Computed values

crystal & space group & system & theory & remark & direction-averaged hole mass m_h (harmonic mean) [m₀] \\
\hline
anti-K2NiF4-type Ba₄As₂O & - & - & PBEsol+D3 & - & 0.261 \\
Ge₂SnN₄ & R3m & - & GGA-PBE & doubtful & 0.884 \\
GaSc₃O₆ & R3 & +2% biaxial strain in the (0001) plane & rev-vdW-DF2 & - & 1.176 \\
Na3Li2F5 & R-3m & +1.5% uniaxial strain along [0001] & GGA-PBEsol & doubtful & 2.683 \\
ZrSnGeSi3N8 & R3m & +2.4% uniaxial strain along [0001], other dimensions held & LDA & - & 0.346 \\
In₂GaAlO₆ & R3 & - & RPBE & - & 1.977 \\
InGaZnO₄ & R3m & +1.5% biaxial strain in the (0001) plane & r²SCAN & - & 1.168 \\
Ti₂SnO₆ & C2 & - & r²SCAN & doubtful & 4.784 \\